Calculated properties

| Formula | Space group | Case | Method | Spin-wave velocity (linear response) [km/s] |
|---|---|---|---|---|
| orthorhombic Cu₃La₂O₇Sr | No. 55 | - | r2SCAN linear response | 182.0 |
| tetragonal AgF₆Mg₂ | No. 136 | transition: Néel | r2SCAN linear response | 18.9 |